an unsupported monoclinic θ-Al2O3(001) film (C2/m, 6 cation layers) (2 O removed per face with 2 F added for each, per 34 Å² cell, 2×1 periodicity, orientation indexed to a = 11.8 Å, b = 2.9 Å, c = 5.6 Å) was studied in one-shot HSE06 on r2SCAN+rVV10 orbitals and geometries (remark: not checked against measurements), where its energy change from the bare film (per O replaced by 2 F, taking up HF and giving off H2O, negative if favorable) equals -2.780 eV and its change in ionisation energy from the bare film (from the bulk band edge, mean of both faces) equals 0.02 eV. a free-standing (111) film of 5 cation layers cut from non-polar orthorhombic (Pbcn) ZrO2 (indexed on a 5.0 × 5.6 × 5.2 Å cell, with 2 × (O replaced by 2 F) on each face per 48 Å² cell) was studied in LDA on r2SCAN+rVV10 geometries (remark: not checked against measurements; the Pbcn crystal isn't quite a minimum; the bare film is only metastable), where its energy change from the bare film (per O replaced by 2 F, taking up HF and giving off H2O, negative if favorable) equals -2.504 eV. a free-standing (100) slab of antipolar orthorhombic (Pbca) Hf0.5Zr0.5O2 with 6 cation layers (alternating Hf/Zr planes, coverage of 1 O_ads (peroxo) per 27 Å² per side, indexed to a 10.0 × 5.2 × 5.1 Å cell) was studied in HSE06 on r2SCAN+rVV10 geometries (remark: not checked against measurements; the bare film is only metastable), where its energy change from the bare film (per O added as a peroxide, taking up O2, negative if favorable) equals 0.259 eV and its change in ionisation energy from the bare film (from the bulk band edge, mean of both faces) equals 0.01 eV. a vacuum-separated HfO2 (001) slab containing 6 cation planes and constructed from the tetragonal structure (space group P42/nmc) (1 oxygen per 25 Å² of each face exchanged for 2 chlorine apiece, indices for lattice parameters 3.6, 3.6 and 5.2 Å) was studied in r2SCAN on r2SCAN+rVV10 geometries (remark: not checked against measurements; the bare film is only metastable; it may have no barrier to the lower form; only metastable), where its energy change from the bare film (per O replaced by 2 Cl, taking up HCl and giving off H2O, negative if favorable) equals -0.038 eV.